Calculated properties

A substitutional Al impurity at the Y site in bixbyite yttrium sesquioxide (charge +2, spin 1, on the Y site with 6 O at a mean 2.28 Å, about C2 symmetry, nucleus: Y with 6 O at 2.22 to 2.48 Å, 2.34 Å from the atom with the most spin, mean of 2 alike) was studied in PBEsol on HSE06 geometries (remark: the isotropic part lacks core polarization), where its isotropic hyperfine constant a of yttrium-89 equals 2.10 MHz and its A$_{dip}$(⁸⁹Y) (A∥ = A$_{iso}$ + 2A_dip) equals 0.10 MHz.